Calculated properties

r2SCAN meta-GGA run on CoMgSn (#129) finished: distance between the nearest cobalt and tin atoms = 2.59 angstrom, distance between the nearest magnesium and cobalt atoms = 2.74 angstrom
r2SCAN meta-GGA run on AgCuF3 (#139) finished: electron effective mass m* = 1.90 m0
r2SCAN+rVV10 run on Cd3MgTe4 (#38) finished: mean Bader atomic volume of magnesium = 7.7 Å³, mean Bader atomic volume of cadmium = 24.5 Å³, mean Bader atomic volume of tellurium = 48.3 Å³
r2SCAN meta-GGA run on Cs2Cu2O6Pu (#166) finished: Cu spin moment magnitude (with SOC) = 0.41 Bohr magnetons, Pu spin moment magnitude (with SOC) = 1.55 Bohr magnetons, O spin moment magnitude (with SOC) = 0.17 Bohr magnetons
r2SCAN meta-GGA run on Pd4Pt3Zr2 (#12) finished: Fermi-level DOS including spin-orbit effects = 0.57 per eV per atom
r2SCAN+rVV10 run on Ag6Br12Tc (#148) finished: V/N = 26.6 Å³/atom
r2SCAN meta-GGA run on Zr5GaSb2 (I4/mcm) finished: antimony 5s occupation number per atom = 1.4, band center ε_5s − E_F of occupied Sb states = -10.25 eV, antimony 5p occupation number per atom = 3.6, band center ε_5p − E_F of occupied Sb states = -3.65 eV
r2SCAN meta-GGA run on Ag2Ba2O2Se2Zn (#139) finished: first-order pressure coefficient of the electronic gap = 59.4 meV/GPa, calculated V(dE_g/dV) = -3.89 eV, calculated a_V (lowest direct gap) = -3.90 eV, bulk modulus B = 65.4 GPa